We ran r2SCAN with HSE06 band edges on ZrNi2Ga on Si(001) (remark: this method failed its lab check) and found that its Ec − EF at the interface is 0.41 eV and its EF − Ev at the interface is 0.71 eV. When YS on GaN(10-10) is calculated with r2SCAN, the areal energy density of the interface is 0.82 J m-2. We ran r2SCAN with hybrid band edges on amorphous Zr0.8Sr0.2O1.1N0.47 on GaN (remark: a learned potential made the glass; this method failed a lab check: barrier for electrons) and found that its conduction band offset ΔEc (positive if lower in GaN) is 1.219 eV. When ZnSiAs2(100) grown on MgGeP2(100), coincidence cell 2 is calculated with r2SCAN+rVV10 (remark: not checked against measurements), the valence band offset ΔEv (positive if lower in MgGeP2) is 0.67 eV and the conduction band offset ΔEc (positive if lower in MgGeP2) is 0.31 eV. When interfacial phosphorus impurity on silicon lattice sites, NiSi(100) on Si(111) (1.3×10¹⁴ per cm²) is calculated with r2SCAN (remark: the contact is strongly strained; the reference site may not be converged; an idealized interface; this method failed its lab check), the energy change on moving the impurity from bulk silicon to the interface is -0.70 eV, the energy to transfer the dopant from the NiSi interior to the interface is -0.50 eV and the partitioning energy (bulk NiSi minus bulk Si) is -0.20 eV. We ran r2SCAN on Se in place of N at the interface of Pd(001) on GaN(0001) (1.42×10¹⁴ per cm²) (remark: a lone dopant may differ; an idealized interface; this method failed its lab check on Si and Ge) and found that its Schottky barrier height change for electrons relative to the clean interface is -0.18 eV. When MgGeAs2(001) grown on MgSiAs2(001), coincidence cell 2 is calculated with HSE06 (remark: not checked against measurements), the valence band offset ΔEv (positive if lower in MgSiAs2) is 0.17 eV and the conduction band offset ΔEc (positive if lower in MgSiAs2) is -0.06 eV. When ScB12 deposited on AlGaN2(0001) is calculated with r2SCAN, the areal energy density of the interface is 0.26 J m-2. We ran HSE06+SOC on Al0.5625Ga0.4375As/Al0.6875Ga0.3125As on GaAs(001) and found that its conduction band offset ΔEc (positive if lower in Al0.5625Ga0.4375As) is -0.072 eV, its valence band offset ΔEv (positive if lower in Al0.6875Ga0.3125As) is 0.070 eV, its calculated band gap Eg of Al0.5625Ga0.4375As is 1.956 eV and its calculated band gap Eg of Al0.6875Ga0.3125As is 1.954 eV. We ran r2SCAN+rVV10 on a Zn(0001) coating on TaC(001) and found that its reversible work per unit area to separate the interface into two free surfaces is 1.38 J m-2, its work of adhesion Wad (at most 2γ_metal) is 1.15 J m-2, its wetting angle is 0 degrees and its interface distance d_int is 2.58 Å. We ran r2SCAN+rVV10 on Sb(0001) on TaB(111) (CrB structure) and found that its reversible work per unit area to separate the interface into two free surfaces is 1.42 J m-2, its work of adhesion Wad (at most 2γ_metal) is 0.60 J m-2, its wetting angle is 0 degrees and its interface distance d_int is 2.18 Å. When Pnnm In4Se3(010) on Fm-3m Cs2PbCl6(110) is calculated with r2SCAN+rVV10, the work per unit area to separate the interface into two free surfaces is 0.57 J m-2, the shortest nearest-neighbor distance across the interface is 2.39 Å and the interface dipole is -1.21 eV. When amorphous SiO2/largely crystalline HfO2 with an oxide layer of 50% Ge and 50% La, at 3.6×10¹⁴ cations/cm² is calculated with r2SCAN with HSE06's opening (remark: a learned potential made the glass; this method failed its lab check), the calculated band gap of the slab is 4.948 eV. When R-3m YOF(0001) on I-42d CuPN2(110) is calculated with r2SCAN+rVV10 with HSE06 band edges, the valence band offset ΔEv (positive if lower in CuPN2) is -2.13 eV and the conduction band offset ΔEc (positive if lower in CuPN2) is 1.24 eV. We ran r2SCAN+rVV10 on a K(110) coating on Ti-terminated Ti5Si3(0001) and found that its reversible work per unit area to separate the interface into two free surfaces is 0.75 J m-2, its work of adhesion Wad (at most 2γ_metal) is 0.26 J m-2, its wetting angle is 0 degrees and its interface distance d_int is 2.33 Å. We ran HSE06 on zirconium impurity on the Ti site at the C49 TiSi2(010)/Si0.5Ge0.5(001) interface (1.62×10¹⁴ per cm²) (remark: an idealized interface; the same calculation in r2SCAN failed its lab check) and found that its ΔE(X_Ti, layer 2 of C49-TiSi2), referenced to the main interface site is 0.00 eV and its relative substitution energy, Ti site, C49-TiSi2 bulk, vs. main interface site is 0.38 eV.